Compound & Space group & System & Theory & Remark & Result \\
\hline
Zr2Al3 & Fdd2 & after r2SCAN structural relaxation, unit cell with c < a < b & LAK + Boltzmann transport with a constant mean free path & not checked against measurements & Δρ_⊥/ρ_0 (orbital, averaged over three axes, Bλ = 100 T·nm) 1.5 %; Δρ_⊥/ρ_0 (orbital, averaged over three axes, Bλ = 1000 T·nm) 42 %; orbital Δρ_∥/ρ_0 averaged over three axes at Bℓ = 100 T·nm 0.51 %; orbital Δρ_∥/ρ_0 averaged over three axes at Bℓ = 1000 T·nm 15 % \\
K–Bi pair (neutral atoms, isolated) & - & lowest-lying electronic state obtained & scalar-relativistic r²SCAN & - & HOMO eigenvalue at an interatomic distance of 0.7 Å -3.72 eV; HOMO eigenvalue at an interatomic distance of 0.8 Å -2.83 eV; HOMO eigenvalue at an interatomic distance of 0.9 Å -3.47 eV; HOMO eigenvalue at an interatomic distance of 1 Å -4.33 eV; HOMO eigenvalue at an interatomic distance of 1.1 Å -4.27 eV; HOMO eigenvalue at an interatomic distance of 1.2 Å -4.16 eV \\
H-terminated Si(111) (one H per surface Si atom) & - & etch step (*Si)SiH2Cl + HCl(g) → *SiH + SiH2Cl2(g) (HCl breaking the last Si-Si back bond), 1.15 nm² surface cell & transition-state theory on RPBE//r²SCAN+rVV10 & r2SCAN+rVV10 missed its lab check on barriers & log base 10 of the number of barrier crossings per second per open site from the gas at 25 °C and 1 Torr -26.1; log base 10 of the number of barrier crossings per second per open site from the gas at 250 °C and 1 Torr -13.9; log base 10 of the number of barrier crossings per second per open site from the gas at 600 °C and 1 Torr -7.3 \\
the reaction cyclo[CCH(O)CH2CH2CCHCHCH]* + O* → cyclo[C(O)CCHCHCHCCH2CH2]* + OH* on Rh(211) & - & - & harmonic transition-state theory on r²SCAN+rVV10//rev-vdW-DF2 & the same calculation in rev-vdW-DF2 missed its lab check on barriers; the slab's lower magnetic state isn't used & log10(k_f/s⁻¹) at 200 °C, per site at unit coverages 1.3; log10(k_f/s⁻¹) at 300 °C, per site at unit coverages 3.3; log10(k_f/s⁻¹) at 400 °C, per site at unit coverages 4.8; common logarithm of the rate constant of the back reaction in s⁻¹ per site, at 300 °C and unit coverages -1.4 \\